Computed values

cubic KBH4 (space group F-43m), -1% uniaxial strain along [110] by PBE -> ε(0) 5